First-principles data

Compound & System & Theory & Remark & Result \\
\hline
loss of one F atom from adsorbed SiF4 to the Ni/Si-terminated NiSi(111) surface, leaving SiF3* and F* & - & RPBE//rev-vdW-DF2 & - & activation barrier from the adsorbed reactant 0.93 eV; energy of the transition state relative to the gas-phase reactant 1.02 eV \\
HCOOH* → CHOH* + O* on ethylbenzene-precovered Ru(0001) (1.3 molecules/nm²) & 1.59 nm² cell, PhEt: ethylbenzene & r2SCAN+rVV10//rev-vdW-DF2 & the same calculation in rev-vdW-DF2 missed its lab check on clean surfaces' barriers & activation barrier from the adsorbed reactant 0.42 eV \\